Simulation summary

Q: What does PBEsol at r2SCAN's lattice give for the carbon–vacancy complex (CN–VN) in β-Si3N4 (space group P63/m, No. 176) (q = 0, point group Cs)?
A: The bond length C-Si (the shortest at the defect) is 1.696 Å.